Simulation summary

Cl2 adsorbed on hydroxylated hexagonal La2O3(0001) with 10.0 OH per nm², coverage 0.83 per nm², intact
functional: r2SCAN+rVV10
remark: one of several forms of this termination; the surface is metastable, as it has a lower form; at best metastable, as a reacted form is lower in r2SCAN+rVV10; a bond of the surface opens
shortest interfacial Cl-La bond, adsorbate Cl to substrate La: 3.17 Å
shortest interfacial Cl-O bond, adsorbate Cl to substrate O: 2.02 Å
shortest H···Cl hydrogen-bond distance (surface O-H donor): 2.39 Å
largest adsorption-induced change in Cl-Cl bond length: 0.271 Å